compound; system; functional; remark; result
3C-SiC (space group F-43m) doped with 3.0×10²¹ cm⁻³ Bi occupying 6.25% of the C sites; periodic array of neutral dopants, at the undoped r2SCAN lattice, no spin-orbit coupling; LAK on r2SCAN geometries; not checked against measurements; E_F − E_CBM of the pure host at equal electron concentration with a homogeneous compensating background charge 0.952 eV
aqueous-phase [InCl(H2O)5]2+; octahedral, singlet; ωB97M-V/SMD//B3LYP-D4 with 12 explicit outer waters; -; total charge on the outer waters from IAO population analysis 0.77 e
near-interface Ge dangling bond with two O and one Ge back-bonds at GeO2 on Ge(001) (model 2); 1.1 Å into the amorphous GeO2 from interface 1, total charge 0, reaction: Ge• + HF → Ge-F + H; LC-ωPBE; "one path at one site in one model; a route with other bond changes is lower; an end point may not be fully relaxed; more than one step, with one saddle converged; not checked against measurements"; relative energy of the transition state (zero: separated neutral dangling bond and HF gas molecule) 1.90 eV
low-density a-InGaZnO4 model with ρ = 5.53 g·cm⁻³; "Zn atom (bonded to 4 O; 2.90 Å from the defect) at interstitial H (charge -1; as a hydroxyl; nearest metals In at 2.5 Å, Ga at 2.6 Å, In at 2.8 Å, In at 2.8 Å and Zn at 2.9 Å)"; HSE06 on r2SCAN geometries; "such values missed their lab check; a learned potential made the glass; it may ionize in a larger cell; metals trap two of the electrons, and in HSE06 such forms are almost never as stable as charge +1"; QCC C_Q for Zn-67 28.4 MHz